Relaxed structures from a DFT study of NH2 adsorbed on chlorinated α-Al2O3(0001), with 5.1 terminal Cl and 5.1 bridging OH per nm²

They can include metastable forms and reference structures, such as a clean host or a free molecule. Learned potentials proposed many of the starting structures, and made any amorphous part.

A slab (Al56Cl14H16NO84, net moment 1 μB), relaxed in r2SCAN+rVV10 with the first 49 atoms held:
171
Lattice="12.5758 0 0 -6.2879 10.891 0 0 0 29" pbc="T T F"
Cl 7.958 1.451 5
Cl 3.473 2.996 5
Cl -1.035 4.543 5
Cl 7.07 6.114 5
Cl 2.557 7.667 5
Cl -1.926 9.218 5
Cl 6.163 10.778 5.001
H 1.761 1.189 6.833
H 9.84 2.751 6.829
H 5.354 4.301 6.833
H 0.86 5.86 6.831
H -3.632 7.416 6.831
H 4.453 8.972 6.831
H -0.038 10.528 6.832
Al 7.937 1.525 7.087
Al 3.446 3.079 7.087
Al -1.046 4.635 7.087
Al 7.04 6.192 7.087
Al 2.547 7.748 7.087
Al -1.944 9.303 7.087
Al 6.141 10.86 7.087
O 1.212 1.088 7.631
O 9.296 2.645 7.631
O 4.805 4.2 7.631
O 0.312 5.756 7.629
O -4.177 7.312 7.631
O 3.905 8.868 7.629
O -0.585 10.424 7.63
O 10.987 0.624 7.8
O 3.785 1.535 7.829
O 6.496 2.179 7.801
O -0.706 3.09 7.828
O 2.005 3.735 7.8
O 7.378 4.646 7.828
O -2.487 5.291 7.801
O 2.886 6.202 7.827
O 5.598 6.847 7.8
O -1.605 7.758 7.828
O 1.106 8.403 7.801
O 6.479 9.314 7.828
O -3.385 9.959 7.801
O 1.988 10.87 7.827
Al 5.338 1.126 8.641
Al 0.847 2.682 8.64
Al 8.931 4.238 8.641
Al 4.44 5.794 8.639
Al -0.051 7.349 8.64
Al -4.543 8.906 8.641
Al 3.542 10.462 8.64
Al 2.732 0.521 8.985
Al 10.82 2.076 8.989
Al 6.329 3.631 8.987
Al 1.835 5.188 8.985
Al -2.655 6.743 8.987
Al 5.429 8.302 8.984
Al 0.938 9.857 8.985
O 4.309 0.079 9.879
O 6.748 0.547 9.915
O 9.607 0.967 9.921
O -0.187 1.638 9.881
O 2.255 2.107 9.903
O 5.119 2.522 9.922
O 7.903 3.189 9.888
O 10.338 3.659 9.917
O 0.625 4.079 9.925
O 3.407 4.747 9.88
O 5.848 5.213 9.912
O 8.714 5.631 9.924
O -1.083 6.301 9.887
O 1.356 6.77 9.915
O 4.218 7.186 9.923
O 7.001 7.857 9.876
O -3.134 8.324 9.912
O -0.271 8.743 9.924
O 2.509 9.415 9.881
O 4.948 9.879 9.908
O -4.764 10.295 9.917
Al 12.561 0.002 10.749
Al 8.078 1.558 10.743
Al 3.574 3.114 10.729
Al -0.913 4.666 10.746
Al 7.175 6.227 10.727
Al 2.681 7.786 10.737
Al -1.811 9.338 10.732
Al 5.412 1.031 11.24
Al 0.902 2.584 11.242
Al 4.504 5.701 11.241
Al 0.019 7.254 11.245
Al -4.481 8.818 11.239
Al 3.614 10.369 11.242
Al 9.008 4.125 11.257
O 3.872 1.628 12.049
O 8.363 0.074 12.061
O 11.208 0.475 12.062
O 1.108 0.942 12.051
O 6.735 2.048 12.068
O 9.195 2.515 12.146
O -0.632 3.202 12.069
O 2.231 3.598 12.072
O 4.675 4.07 12.099
O 7.462 4.739 12.061
O -2.258 5.156 12.088
O 0.187 5.63 12.117
O 2.966 6.292 12.064
O 5.831 6.714 12.066
O 8.269 7.186 12.095
O -1.518 7.853 12.06
O 1.341 8.27 12.075
O 3.78 8.732 12.099
O 6.566 9.411 12.061
O -3.143 9.821 12.064
O -0.705 10.293 12.105
Al 2.653 0.511 12.968
Al 6.245 3.629 12.987
Al 1.756 5.178 13.008
Al -2.736 6.752 12.984
Al 5.357 8.31 12.991
Al 0.87 9.855 13.001
Al 10.809 2.03 13.109
Al 8.145 1.471 13.335
Al 3.641 3.018 13.326
Al -0.854 4.58 13.346
Al 7.221 6.147 13.319
Al 2.754 7.693 13.337
Al -1.736 9.251 13.335
Al -6.245 10.852 13.364
O -4.671 10.397 14.148
O 6.977 0.42 14.179
O 9.65 1.068 14.216
O -0.348 1.5 14.228
O 2.495 1.959 14.17
O 5.194 2.615 14.152
O 0.696 4.162 14.188
O 6.08 5.085 14.182
O 8.776 5.757 14.151
O 1.599 6.642 14.196
O 4.305 7.275 14.158
O -2.897 8.201 14.182
O -0.183 8.84 14.168
O 5.197 9.735 14.187
O -2.008 3.563 14.279
O 3.27 4.607 14.343
O -1.218 6.187 14.342
O 6.872 7.731 14.346
O 2.404 9.299 14.348
O 7.748 3.067 14.354
O -2.103 10.838 14.354
Al 0.954 2.516 14.753
Al 5.534 1.069 14.884
Al 9.069 4.213 14.864
Al 4.627 5.725 14.886
Al 0.148 7.289 14.889
Al -4.349 8.851 14.877
Al 3.785 10.424 14.897
H 7.178 2.972 15.136
H 2.706 4.476 15.123
H -1.783 6.109 15.128
H 6.307 7.638 15.131
H 1.852 9.202 15.142
H -2.686 10.75 15.126
H 11.039 2.62 16.058
Cl 1.15 2.563 16.94
Cl 5.541 1.179 16.981
N -1.323 2.378 17.027
Cl 8.897 4.351 16.978
Cl 4.588 5.766 16.984
Cl 0.066 7.283 16.989
Cl -4.379 8.921 16.976
Cl 3.671 10.302 17.019
H 11.122 1.404 17.294
H -1.496 3.096 17.716
